With r²SCAN+rVV10, we obtain for Pb (Fm-3m) a net moment of 0.0 μB per atom. Calculations on an isolated Au impurity in monoclinic Nb$_{6}$C$_{5}$ with r2SCAN meta-GGA yield a heat of solution of Au of 3.29 eV, a heat of solution of Au at saturation of 3.29 eV and a change of volume by one atom of Au of 5.3 Å³.